Simulation summary

Q: What does r2SCAN+rVV10 give for the reaction As-Se + HCl → As-Cl + H-Se of one molecule with one As-Se bond in glassy As2Se3 (in the final state of the reaction at As in 3-fold Se coordination, cleaving a typical 2.41 Å bond to Se that linked 2 As at an angle of 93°) (remark: a learned potential made the glass)?
A: The attacked-As Bader charge is 0.68 e, the Bader charge of the leaving selenium is -0.06 e, the Bader charge of the chlorine from the molecule is -0.52 e and the Bader charge on the transferred H atom is -0.06 e.